{"compound": "α-cristobalite SiO₂(101) (4.9 single silanols per nm²) with adsorbed CF₄", "system": "non-dissociative adsorption, θ = 0.61 nm⁻²", "method": "r²SCAN+rVV10", "remark": "this method missed its lab check", "adsorption energy E_ads (negative = exothermic) [eV]": -0.25}
{"compound": "gas-phase reaction Ru(C2H5)Cp(CO)2 + Si(NH2)4 → Ru(NH2)Cp(CO)2 + Si(NH2)3(CH2CH3)", "system": "second reactant: a molecular model of an amino group; surface modeled: silicon nitride", "method": "r²SCAN-D4//ωB97X-D3(BJ)", "remark": "not checked against measurements; another of the model's groups binds in the highest saddle, which may lie too low; part of the path wasn't followed, so the barrier may be higher", "enthalpy of activation at 298 K (singlet pathway, from separated reactants) [kJ mol⁻¹]": 204.8}
{"compound": "gaseous SiEtF2", "system": "name: ethyldifluorosilicon", "method": "B2GP-PLYP-D3(BJ)//ωB97X-D3(BJ)", "remark": "not checked against measurements", "ionization energy without geometry relaxation [eV]": 8.69, "adiabatic ionisation potential (AIP) [eV]": 7.48, "EA_vert [eV]": 0.85, "VDE of the anion [eV]": 2.10}
{"compound": "silicon (100) surface in the 2×1 reconstruction with one hydrogen atom at each end of every dimer", "system": "etch step (*Si)2(*SiH)SiCl + H2O(g) → (*Si)2SiCl(OH) + *SiH2 (H2O breaking the Si-Si dimer bond), periodic slab with a lateral area of 1.18 nm²", "method": "rev-vdW-DF2//r²SCAN+rVV10", "remark": "r2SCAN+rVV10 missed its lab check on barriers", "E(TS) − E(adsorbed reactants) [eV]": 1.28, "barrier height relative to the separated reactants [eV]": 1.05, "reverse barrier height [eV]": 1.82, "overall activation energy (maximum energy increase from any state to any subsequent state) [eV]": 1.28}